DFT results

Calculations on a Re-for-Ru substitution (ReRu) in double perovskite NaLa$_2$RuO$_6$ (substitution level 1/4) with PBEsol+DMFT (remark: not the ground state) yield a largest long-lived d-shell local moment in the paramagnetic state of 2.434 Bohr magnetons and a largest instantaneous d-electron local moment of 2.735 Bohr magnetons.